Calculated properties

crystal; space group; system; method; integrated spin magnetization in the atom's Voronoi volume [electrons]
monoclinic HfO2; P2_1/c; C-La pair (C_O–La_Hf), charge +2, spin 1/2, on the O site with 3 Hf at a mean 2.08 Å, about C1 symmetry, nucleus: Hf with 7 O at 2.04 to 2.26 Å and 1 C at 2.47 Å, 2.47 Å from the atom with the most spin; r2SCAN on HSE06 geometries; 0.035